Computed values

Formula	Symmetry	Method	Electron density of states mass [m_e]	Effective density of conduction states at 300 K [per cm³]	Distance to the next conduction band [eV]	Hole mass [m_e]	Hole density of states mass [m_e]	Effective density of valence states at 300 K [per cm³]
Nb2Ir2GaSb	I-42d	DFT-r2SCAN	0.40	6.3e+18	0.00	0.49	0.81	1.8e+19